Relaxed structures from a DFT study of these cases:
- an O vacancy with added 2 H near the interface of monoclinic HfO2(001) on amorphous SiO2
- an O vacancy near the interface of monoclinic HfO2(001) on amorphous SiO2

They can include metastable forms and reference structures, such as a clean host or a free molecule. Learned potentials proposed many of the starting structures, and made any amorphous part.

A periodic cell (H2Hf50O177Si39, charge +4), relaxed in HSE06:
268
Lattice="11.4649 0 0 0.1224 11.5557 0 0 0 26.6217" pbc="T T T"
O 10.509 1.827 0.112
O 0.527 4.069 0.055
O 2.932 8.623 0.127
O 7.97 8.823 0.072
O 3.475 11.328 0.086
O 1.21 6.727 0.246
O 6.221 4.124 0.305
O 2.833 2.304 0.503
O 9.639 5.319 0.465
O 0.637 9.307 0.534
O 7.494 0.272 0.595
Hf 5.737 11.401 0.599
O 5.504 6.999 0.755
Hf 3.599 6.769 0.97
Hf 10.04 9.007 0.95
Hf 0.818 2.232 1.199
Hf 7.814 4.484 1.244
Hf 4.766 3.175 1.334
Hf 9.161 0.78 1.389
Hf 2.454 10.105 1.545
Hf 0.147 5.576 1.558
Hf 6.862 8.006 1.639
O 1.238 0.317 1.785
O 8.366 2.688 1.849
O 3.685 4.888 1.788
O 5.886 9.742 1.875
O 10.663 7.346 2.01
O 5.515 1.466 2.347
O 10.171 10.696 2.417
O 0.944 3.78 2.537
O 7.785 6.179 2.454
O 3.328 8.362 2.593
O 10.865 1.747 2.735
O 8.654 8.678 2.713
O 6.359 4.027 2.832
O 1.711 6.264 2.818
O 3.888 10.964 2.801
O 3.569 2.834 3.21
O 10.32 5.091 3.199
O 8.161 0.542 3.268
O 1.282 9.734 3.27
O 5.931 7.588 3.478
Hf 0.377 11.549 3.624
Hf 7.19 2.286 3.655
Hf 2.675 4.608 3.65
Hf 9.53 6.964 3.678
Hf 4.889 9.35 3.72
Hf 4.021 1.058 3.999
Hf 10.897 3.35 4.119
Hf 6.361 5.698 4.131
Hf 1.81 7.93 4.096
Hf 8.72 10.307 4.074
O 1.986 0.784 4.417
O 4.365 5.397 4.479
O 6.714 10.025 4.48
O 8.905 2.977 4.569
O 11.265 7.55 4.578
O 5.905 1.317 5.051
O 1.338 3.631 5.097
O 8.249 5.929 5.107
O 10.589 10.545 5.067
O 3.686 8.245 5.161
O 11.191 1.461 5.33
O 6.653 3.783 5.395
O 2.104 6.077 5.406
O 8.997 8.395 5.378
O 4.433 10.711 5.361
O 3.649 2.064 5.902
O 10.54 4.435 5.918
O 1.416 8.993 5.911
O 8.335 11.368 5.924
O 5.998 6.627 6.034
Hf 1.65 1.748 6.221
Hf 8.541 4.066 6.311
Hf 3.98 6.381 6.316
Hf 10.911 8.655 6.297
Hf 6.347 10.984 6.26
Hf 9.961 0.435 6.696
Hf 5.377 2.758 6.685
Hf 0.816 5.077 6.72
Hf 7.731 7.376 6.736
Hf 3.163 9.659 6.703
O 4.414 4.542 7.12
O 6.794 9.17 7.136
O 2.203 11.456 7.05
O 9.15 2.315 7.305
O 11.394 6.887 7.261
O 6.313 1.079 7.708
O 1.683 3.386 7.709
O 8.612 5.701 7.734
O 10.931 10.305 7.662
O 4.044 7.983 7.768
O 0.163 1.306 7.912
O 7.09 3.629 7.985
O 2.487 5.942 8.024
O 4.852 10.551 7.95
O 9.402 8.214 8.064
O 2.035 9.296 8.509
O 8.863 0.08 8.555
O 4.339 2.439 8.553
O 11.13 4.689 8.584
O 6.696 7.078 8.654
Hf 1.161 11.115 8.804
Hf 7.966 1.869 8.918
Hf 3.394 4.238 8.892
Hf 5.707 8.839 8.916
Hf 10.304 6.539 8.992
Hf 4.812 0.61 9.264
Hf 0.217 2.892 9.271
Hf 7.158 5.246 9.321
Hf 2.554 7.554 9.392
Hf 9.365 9.822 9.356
O 2.824 0.251 9.669
O 5.163 4.953 9.783
O 7.396 9.566 9.81
O 0.555 7.102 10.021
O 2.046 3.189 10.249
O 11.228 10.229 10.243
O 6.669 0.869 10.335
O 9.698 2.108 10.292
O 9.018 5.45 10.302
O 0.596 1.02 10.391
O 4.433 7.801 10.38
O 7.406 3.384 10.531
O 2.9 5.604 10.598
O 5.125 10.249 10.597
O 9.748 8.029 10.834
O 4.43 1.622 11.096
O 2.126 8.843 11.091
O 11.291 3.913 11.171
O 8.966 10.949 11.241
Hf 2.438 1.384 11.338
Hf 10.572 0.212 11.538
Hf 9.276 3.831 11.475
Hf 4.832 5.959 11.521
O 6.816 6.224 11.454
Hf 0.205 8.256 11.706
Hf 7.001 10.498 11.652
Hf 6.237 2.246 11.837
Hf 1.583 4.644 11.943
Hf 3.829 9.422 11.944
Hf 8.404 7.153 12.397
O 2.611 11.123 12.37
O 5.232 3.991 12.457
O 7.455 8.85 12.505
O 1.577 6.808 12.588
O 2.662 3 12.734
O 11.497 10.235 12.737
O 0.725 1.057 12.894
O 8.152 2.767 12.923
O 4.133 7.612 12.909
O 7.102 0.61 13.035
O 9.367 5.101 13.036
O 3.411 5.275 13.222
O 10.579 7.202 13.222
O 5.172 10.677 13.151
Si 4.054 3.437 13.503
Si 1.378 10.845 13.464
H 0.624 1.663 13.634
O 4.931 1.885 13.57
O 0.457 4.762 13.58
Si 2.876 6.783 13.562
O 9.682 0.774 13.651
Si 8.198 1.473 13.883
Si 10.644 5.67 13.889
O 2.061 9.305 13.85
Si 4.883 0.339 14.229
O 7.966 6.929 14.339
H 10.153 0.411 14.413
O 3.399 0.261 14.842
O 1.108 11.335 15.023
O 3.847 3.599 15.063
O 2.635 7.193 15.101
O 7.944 1.726 15.44
Si 1.984 8.654 15.369
O 5.829 0.345 15.53
O 10.506 5.514 15.507
Si 8.045 7.308 15.876
O 0.475 8.468 15.875
Si 2.48 11.282 15.94
O 9.323 8.324 16.112
O 2.735 9.717 16.312
Si 6.621 1.459 16.406
O 6.691 7.923 16.432
O 5.82 2.855 16.593
Si 4.419 3.684 16.561
O 4.51 5.263 16.855
O 8.432 6.074 16.901
Si 10.704 8.451 16.885
Si 9.942 5.573 17.005
O 2.333 0.607 17.227
O 3.32 3.047 17.535
O 4.373 7.837 17.527
O 10.964 6.876 17.676
O 7.004 0.839 17.826
Si 5.893 8.393 17.754
O 2.227 6.296 17.9
Si 3.871 6.333 17.892
O 10.682 9.706 17.852
O 6.175 9.971 17.854
O 10.117 4.368 18.036
Si 2.795 1.73 18.289
Si 0.892 6.511 18.761
Si 6.983 11.053 18.754
O 1.443 2.066 19.055
O 8.516 10.629 19.109
O 3.986 1.154 19.173
O 6.386 7.748 19.153
Si 10.124 10.521 19.178
O 10.768 0.388 19.253
O 4.481 5.932 19.324
Si 10.566 4.292 19.642
O 0.443 5.226 19.581
O 0.968 7.848 19.583
Si 0.258 1.491 19.986
Si 5.813 6.525 20.048
O 6.071 11.259 20.069
O 10.807 2.811 20.186
O 7.017 5.468 20.176
O 10.618 9.594 20.4
Si 4.749 0.702 20.528
O 1.786 10.099 20.514
O 9.496 4.972 20.607
Si 0.63 8.978 20.681
O 5.536 1.945 21.152
O 0.977 0.904 21.317
Si 8.063 5.05 21.344
O 3.585 0.09 21.495
O 5.306 6.939 21.523
Si 2.141 11.232 21.641
O 7.577 3.602 21.925
O 5.085 4.316 21.981
Si 6.064 3.047 22.189
O 0.642 8.382 22.166
O 8.141 6.207 22.487
Si 4.941 5.8 22.617
O 1.758 10.571 23.082
O 3.469 5.905 23.199
Si 0.81 9.29 23.498
O 5.947 2.357 23.66
O 5.969 5.901 23.855
Si 7.393 6.628 23.881
O 10.835 9.766 24.011
O 7.162 8.191 24.177
O 10.186 0.667 24.324
O 11.177 2.988 24.423
O 1.763 4.511 24.387
O 8.33 10.414 24.486
O 3.503 1.413 24.555
Si 3.229 5.114 24.596
O 10.82 5.543 24.738
O 1.418 8.365 24.651
Si 4.814 2.378 24.798
Si 9.852 10.747 24.809
O 4.23 3.868 24.888
Si 0.35 4.329 25.059
O 8.239 6.034 25.125
Si 11.098 1.611 25.208
Si 7.319 9.4 25.245
O 1.143 1.117 25.706
Si 9.729 6.225 25.706
O 5.985 10.178 25.679
O 3.439 6.107 25.793
Si 2.787 1.099 25.969
O 10.186 7.723 26.008
Si 1.431 8.199 26.239
O 5.258 1.802 26.277
O 10.003 10.76 26.434

A periodic cell (H2Hf50O177Si39, charge +3, net moment 1 μB), relaxed in HSE06:
268
Lattice="11.4649 0 0 0.1224 11.5557 0 0 0 26.6217" pbc="T T T"
O 10.505 1.832 0.106
O 0.518 4.081 0.053
O 2.918 8.637 0.127
O 7.956 8.826 0.071
O 3.468 11.336 0.085
O 1.2 6.738 0.236
O 6.206 4.145 0.294
O 2.821 2.314 0.501
O 9.628 5.331 0.465
O 0.623 9.319 0.535
O 7.487 0.255 0.618
Hf 5.723 11.408 0.624
O 5.483 7.005 0.769
Hf 3.575 6.779 0.978
Hf 10.025 9.02 0.956
Hf 0.809 2.243 1.201
Hf 7.798 4.494 1.24
Hf 4.762 3.191 1.346
Hf 9.153 0.792 1.397
Hf 0.141 5.592 1.564
Hf 6.848 8.009 1.648
Hf 2.444 10.117 1.553
O 1.229 0.329 1.781
O 8.34 2.689 1.817
O 3.663 4.893 1.773
O 5.869 9.743 1.871
O 10.652 7.361 2.002
O 5.506 1.469 2.343
O 10.162 10.703 2.411
O 0.937 3.79 2.531
O 7.777 6.184 2.455
O 3.318 8.372 2.592
O 10.854 1.761 2.727
O 8.641 8.687 2.71
O 6.337 4.037 2.816
O 1.711 6.281 2.807
O 3.884 10.976 2.796
O 3.572 2.851 3.216
O 10.338 5.122 3.207
O 8.177 0.567 3.292
O 1.277 9.751 3.273
O 5.928 7.601 3.486
Hf 0.244 0.01 3.63
Hf 7.177 2.303 3.656
Hf 2.664 4.622 3.658
Hf 9.523 6.981 3.685
Hf 4.875 9.36 3.73
Hf 4.01 1.067 4.007
Hf 10.891 3.364 4.12
Hf 6.353 5.707 4.138
Hf 1.803 7.944 4.108
Hf 8.703 10.311 4.084
O 1.974 0.797 4.413
O 8.887 3.064 4.491
O 4.356 5.418 4.467
O 6.694 10.047 4.46
O 11.258 7.571 4.57
O 5.901 1.325 5.039
O 1.337 3.65 5.085
O 8.244 5.946 5.106
O 10.583 10.561 5.063
O 3.679 8.262 5.166
O 11.178 1.478 5.316
O 6.633 3.792 5.376
O 2.103 6.1 5.394
O 8.989 8.402 5.375
O 4.416 10.726 5.362
O 3.639 2.059 5.902
O 10.535 4.412 5.938
O 1.406 9.004 5.915
O 8.324 11.297 5.946
O 5.997 6.62 6.042
Hf 1.634 1.76 6.232
Hf 8.521 4.077 6.296
Hf 3.975 6.392 6.325
Hf 10.897 8.666 6.309
Hf 6.327 10.983 6.27
Hf 9.943 0.442 6.688
Hf 5.363 2.761 6.683
Hf 0.811 5.105 6.722
Hf 3.146 9.678 6.723
Hf 7.732 7.378 6.755
O 8.978 2.235 7.092
O 4.397 4.542 7.1
O 6.759 9.156 7.118
O 2.18 11.469 7.058
O 11.378 6.913 7.243
O 6.263 1.069 7.678
O 1.694 3.402 7.681
O 8.625 5.696 7.746
O 10.924 10.308 7.681
O 4.041 7.993 7.77
O 0.149 1.327 7.898
O 7.073 3.656 7.98
O 2.494 5.96 8.009
O 4.835 10.547 7.961
O 9.393 8.235 8.065
O 2.033 9.322 8.521
O 8.903 0.126 8.579
O 4.34 2.447 8.557
O 11.214 4.773 8.574
O 6.715 7.079 8.67
Hf 1.12 11.136 8.832
Hf 7.947 1.91 8.866
Hf 3.39 4.243 8.889
Hf 5.714 8.838 8.925
Hf 10.292 6.549 9.016
Hf 4.794 0.614 9.271
Hf 0.202 2.944 9.255
Hf 7.189 5.244 9.363
Hf 2.558 7.567 9.392
Hf 9.403 9.855 9.369
O 2.779 0.278 9.667
O 9.677 2.58 9.732
O 5.166 4.95 9.769
O 7.414 9.6 9.776
O 0.566 7.123 10.008
O 2.079 3.183 10.248
O 6.665 0.876 10.307
O 11.268 10.177 10.288
O 0.495 1.052 10.445
O 9.035 5.472 10.354
O 4.445 7.796 10.378
O 7.39 3.366 10.574
O 2.898 5.614 10.585
O 5.133 10.244 10.598
O 9.754 8.03 10.813
O 4.412 1.586 11.113
O 2.149 8.83 11.1
O 11.332 3.936 11.163
O 8.989 10.967 11.25
Hf 2.405 1.386 11.345
O 6.802 6.202 11.434
Hf 9.314 3.68 11.495
Hf 4.827 5.941 11.509
Hf 7.027 10.475 11.642
Hf 10.597 0.171 11.713
Hf 0.214 8.27 11.685
Hf 6.238 2.219 11.841
Hf 1.588 4.641 11.935
Hf 3.846 9.409 11.955
Hf 8.443 7.08 12.329
O 5.22 3.964 12.443
O 7.489 8.804 12.438
O 2.626 11.106 12.367
O 1.59 6.816 12.597
O 2.652 2.985 12.741
O 11.553 10.185 12.839
O 4.154 7.59 12.91
O 7.106 0.577 13.039
O 0.79 1.004 13.006
O 8.093 2.768 12.992
O 9.386 5.057 13.013
O 3.421 5.26 13.217
O 10.585 7.173 13.187
O 5.191 10.645 13.162
Si 4.05 3.417 13.492
Si 1.443 10.84 13.53
O 4.926 1.861 13.583
O 0.487 4.754 13.591
Si 2.891 6.768 13.558
H 0.64 1.632 13.718
O 9.656 0.654 13.79
Si 8.2 1.441 13.897
Si 10.652 5.642 13.857
O 2.17 9.309 13.891
Si 4.892 0.314 14.225
O 7.981 6.911 14.296
H 10.021 0.254 14.589
O 3.406 0.212 14.843
O 3.847 3.585 15.054
O 2.667 7.159 15.11
O 1.149 11.269 15.116
Si 2.045 8.629 15.389
O 5.819 0.318 15.545
O 7.93 1.7 15.46
O 10.512 5.503 15.488
Si 8.068 7.3 15.824
O 0.525 8.459 15.883
Si 2.541 11.226 15.988
O 9.358 8.307 16.063
Si 6.611 1.437 16.409
O 6.726 7.932 16.405
O 2.799 9.663 16.365
Si 4.413 3.667 16.547
O 5.803 2.827 16.61
O 4.522 5.244 16.846
O 8.441 6.081 16.878
Si 10.727 8.439 16.855
Si 9.946 5.566 16.978
O 2.473 0.537 17.286
O 3.296 3.051 17.518
O 4.407 7.806 17.517
O 10.978 6.865 17.659
Si 5.924 8.366 17.734
O 6.99 0.823 17.839
O 10.669 9.686 17.836
O 2.245 6.289 17.901
Si 3.888 6.311 17.882
O 6.177 9.946 17.861
O 10.104 4.371 18.029
Si 2.817 1.738 18.301
Si 0.898 6.501 18.744
Si 6.972 11.036 18.756
O 1.417 2.039 18.997
O 6.42 7.709 19.13
O 8.506 10.61 19.116
O 10.752 0.37 19.239
Si 10.116 10.499 19.163
O 4.002 1.271 19.253
O 4.5 5.904 19.314
Si 10.565 4.289 19.628
O 0.449 5.213 19.562
O 0.972 7.831 19.581
Si 0.248 1.478 19.954
Si 5.833 6.499 20.033
O 6.046 11.245 20.062
O 10.803 2.801 20.16
O 7.034 5.441 20.181
O 10.62 9.579 20.386
O 1.788 10.089 20.507
Si 4.763 0.712 20.564
O 9.515 4.967 20.618
Si 0.632 8.966 20.674
O 5.598 1.898 21.23
O 0.982 0.903 21.283
Si 8.083 5.052 21.358
O 3.584 0.081 21.502
O 5.317 6.92 21.505
Si 2.136 11.229 21.629
O 7.603 3.611 21.962
O 5.101 4.297 21.983
Si 6.095 3.046 22.231
O 0.639 8.381 22.162
O 8.148 6.226 22.484
Si 4.949 5.787 22.607
O 1.739 10.58 23.069
O 3.475 5.9 23.184
Si 0.794 9.299 23.492
O 5.975 2.39 23.714
O 5.975 5.902 23.843
Si 7.391 6.644 23.879
O 10.814 9.775 23.988
O 7.146 8.204 24.176
O 10.18 0.675 24.318
O 11.183 2.994 24.419
O 1.753 4.543 24.385
O 8.316 10.423 24.484
O 3.511 1.428 24.562
Si 3.223 5.135 24.597
O 10.804 5.547 24.735
O 1.404 8.385 24.651
Si 4.815 2.399 24.826
Si 9.841 10.755 24.805
O 4.216 3.885 24.894
Si 0.342 4.341 25.06
O 8.232 6.049 25.122
Si 11.096 1.616 25.206
Si 7.304 9.413 25.252
O 1.141 1.117 25.692
Si 9.722 6.238 25.71
O 5.974 10.197 25.682
O 3.436 6.142 25.78
Si 2.782 1.107 25.972
O 10.178 7.737 26.001
Si 1.418 8.214 26.241
O 5.252 1.817 26.298
O 9.998 10.765 26.424

A periodic cell (H2Hf50O177Si39, charge +2), relaxed in HSE06:
268
Lattice="11.4649 0 0 0.1224 11.5557 0 0 0 26.6217" pbc="T T T"
O 10.493 1.837 0.122
O 0.528 4.078 0.062
O 2.891 8.632 0.11
O 7.949 8.829 0.107
O 3.455 11.324 0.103
O 1.187 6.729 0.236
O 6.17 4.141 0.313
O 2.797 2.3 0.513
O 9.634 5.308 0.518
O 0.602 9.306 0.523
O 7.468 0.262 0.622
Hf 5.705 11.405 0.65
O 5.464 7.013 0.774
Hf 3.556 6.776 0.968
Hf 10.01 9.015 0.979
Hf 0.791 2.233 1.223
Hf 7.766 4.489 1.257
Hf 9.132 0.791 1.414
Hf 4.731 3.185 1.371
Hf 0.128 5.584 1.587
Hf 2.415 10.099 1.56
Hf 6.826 8.003 1.678
O 1.205 0.317 1.794
O 8.317 2.688 1.836
O 3.631 4.894 1.781
O 5.853 9.742 1.894
O 10.636 7.355 2.023
O 5.475 1.456 2.356
O 10.133 10.695 2.42
O 0.91 3.779 2.549
O 7.75 6.174 2.473
O 3.29 8.359 2.589
O 10.828 1.748 2.743
O 8.621 8.675 2.737
O 6.31 4.027 2.834
O 1.681 6.269 2.832
O 3.85 10.96 2.813
O 3.542 2.844 3.229
O 10.318 5.113 3.232
O 8.143 0.556 3.297
O 1.244 9.734 3.276
O 5.895 7.588 3.502
Hf 7.145 2.292 3.682
Hf 2.632 4.614 3.686
Hf 9.498 6.969 3.713
Hf 0.338 11.552 3.651
Hf 4.843 9.351 3.752
Hf 3.973 1.055 4.029
Hf 10.859 3.352 4.148
Hf 1.772 7.934 4.129
Hf 8.671 10.306 4.107
Hf 6.322 5.695 4.169
O 1.939 0.784 4.428
O 8.856 3.033 4.527
O 4.326 5.401 4.489
O 6.664 10.029 4.484
O 11.229 7.556 4.592
O 5.862 1.316 5.048
O 1.303 3.637 5.104
O 8.216 5.934 5.128
O 10.548 10.551 5.074
O 3.646 8.248 5.176
O 11.146 1.464 5.332
O 6.602 3.778 5.392
O 2.069 6.081 5.42
O 8.96 8.39 5.401
O 4.387 10.714 5.378
O 3.598 2.047 5.914
O 1.371 8.991 5.925
O 10.5 4.399 5.958
O 8.286 11.312 5.952
O 5.965 6.604 6.066
Hf 1.594 1.745 6.264
Hf 8.484 4.064 6.33
Hf 10.864 8.643 6.342
Hf 6.292 10.968 6.302
Hf 3.939 6.367 6.362
Hf 9.91 0.431 6.718
Hf 5.322 2.747 6.711
Hf 3.116 9.655 6.746
Hf 0.774 5.085 6.761
Hf 7.699 7.368 6.792
O 4.351 4.522 7.128
O 6.732 9.147 7.146
O 2.155 11.452 7.069
O 8.991 2.25 7.17
O 11.332 6.885 7.268
O 6.218 1.054 7.687
O 1.64 3.382 7.708
O 10.884 10.293 7.684
O 8.58 5.676 7.776
O 4.013 7.966 7.789
O 0.111 1.308 7.907
O 7.028 3.635 7.982
O 2.451 5.934 8.035
O 4.792 10.519 7.978
O 9.362 8.214 8.088
O 1.995 9.288 8.515
O 8.852 0.095 8.588
O 4.282 2.421 8.568
O 11.141 4.738 8.614
O 6.682 7.066 8.696
Hf 1.086 11.104 8.844
Hf 7.899 1.881 8.902
Hf 3.325 4.21 8.932
Hf 5.679 8.825 8.97
Hf 10.248 6.535 9.057
Hf 4.711 0.584 9.307
Hf 0.126 2.912 9.311
Hf 7.119 5.22 9.388
Hf 2.525 7.551 9.426
Hf 9.381 9.843 9.41
O 2.71 0.221 9.71
O 5.11 4.931 9.786
O 7.394 9.566 9.805
O 9.627 2.424 9.924
O 0.534 7.122 9.996
O 6.6 0.838 10.291
O 1.994 3.156 10.28
O 11.269 10.126 10.287
O 0.429 1.031 10.408
O 8.973 5.419 10.398
O 4.418 7.751 10.404
O 7.335 3.322 10.523
O 2.839 5.569 10.612
O 5.114 10.206 10.611
O 9.719 7.961 10.817
O 4.319 1.565 11.113
O 2.146 8.83 11.104
O 11.242 3.875 11.241
O 9.02 10.873 11.291
Hf 2.29 1.331 11.422
O 6.745 6.162 11.478
Hf 9.202 3.685 11.57
Hf 4.75 5.907 11.558
Hf 0.194 8.268 11.703
Hf 7.046 10.473 11.669
Hf 10.655 0.171 11.766
Hf 6.131 2.216 11.805
Hf 1.523 4.601 11.997
Hf 3.843 9.377 12.004
Hf 8.413 7.057 12.338
O 5.075 3.93 12.405
O 2.785 11.092 12.446
O 7.485 8.772 12.477
O 1.526 6.816 12.554
O 2.578 2.949 12.794
O 11.556 10.123 12.833
O 7.199 0.694 12.916
O 0.802 0.846 12.886
O 9.653 1.655 12.858
O 7.656 3.102 13.032
O 4.095 7.551 12.967
O 9.371 5.058 13.052
O 5.332 10.614 13.138
O 3.314 5.255 13.242
O 10.53 7.189 13.217
Si 3.997 3.333 13.506
Si 1.454 10.899 13.496
O 4.859 1.786 13.584
Si 2.783 6.76 13.58
Si 8.245 1.732 13.668
O 0.461 4.817 13.664
Si 10.609 5.671 13.916
O 2.178 9.305 13.858
Si 4.994 0.245 14.232
O 8.03 6.862 14.368
H 10.209 10.635 15.019
O 3.766 11.541 15.03
O 3.947 3.614 15.057
O 2.43 7.133 15.112
O 1.296 11.298 15.106
O 8.178 1.701 15.289
Si 1.852 8.64 15.333
O 6.09 0.283 15.406
O 10.369 5.514 15.537
O 0.275 8.645 15.64
Si 8.112 7.466 15.805
O 9.157 8.641 16.022
Si 10.466 9.594 16.008
Si 2.613 11.113 16.045
Si 6.868 1.405 16.258
O 2.655 9.525 16.42
O 6.001 2.767 16.484
Si 4.595 3.59 16.517
O 6.701 7.758 16.466
O 4.762 5.15 16.899
Si 10.261 5.612 17.122
O 8.697 6.337 17.097
O 2.589 0.402 17.371
O 3.488 2.92 17.465
O 10.636 10.251 17.461
O 7.194 0.763 17.699
O 11.385 6.594 17.707
O 4.471 7.723 17.66
Si 5.973 8.318 17.794
H 8.181 6.373 17.92
O 6.291 9.886 17.852
O 2.474 6.001 18.019
Si 4.07 6.167 17.957
O 10.107 4.4 18.186
Si 2.903 1.679 18.295
Si 7.107 11.031 18.686
Si 1.112 6.34 18.808
O 1.483 2.043 18.938
Si 10.226 10.56 18.993
O 6.594 7.636 19.141
O 8.605 10.595 19.131
O 10.831 0.384 19.397
O 4.032 1.3 19.351
O 4.747 5.762 19.364
O 0.626 5.101 19.721
O 1.32 7.656 19.676
Si 10.702 4.272 19.755
O 10.813 9.387 19.937
Si 0.387 1.484 19.989
O 6.153 11.286 19.963
Si 6.011 6.445 20.091
O 7.263 5.446 20.244
O 10.925 2.775 20.267
Si 0.767 8.888 20.543
O 1.893 10.057 20.48
Si 4.864 0.679 20.576
O 9.685 4.929 20.811
O 1.207 0.911 21.271
O 5.71 1.836 21.294
Si 8.229 5.014 21.485
O 5.452 6.884 21.541
O 3.863 11.513 21.523
Si 2.268 11.169 21.614
O 5.185 4.265 21.977
O 7.681 3.582 22.051
O 0.564 8.454 22.084
Si 6.166 3.012 22.277
Si 5.005 5.745 22.614
O 8.216 6.184 22.617
O 1.811 10.536 23.049
O 3.516 5.868 23.147
Si 0.792 9.303 23.443
O 5.986 2.392 23.769
O 5.986 5.85 23.888
Si 7.39 6.609 23.967
O 10.838 9.824 23.98
O 7.131 8.17 24.235
O 10.137 0.694 24.344
O 11.212 2.984 24.429
O 1.721 4.617 24.369
O 8.319 10.387 24.494
O 3.501 1.411 24.579
Si 3.216 5.147 24.578
O 1.358 8.36 24.618
Si 4.795 2.394 24.848
O 10.748 5.514 24.762
Si 9.837 10.756 24.815
O 4.171 3.87 24.887
Si 0.336 4.345 25.073
Si 11.086 1.613 25.222
O 8.184 6.024 25.249
Si 7.299 9.403 25.286
O 1.124 1.088 25.702
O 5.97 10.193 25.703
O 3.443 6.157 25.756
Si 9.703 6.216 25.766
Si 2.764 1.091 25.986
O 10.157 7.721 26.021
Si 1.392 8.203 26.216
O 5.224 1.817 26.323
O 9.986 10.759 26.436
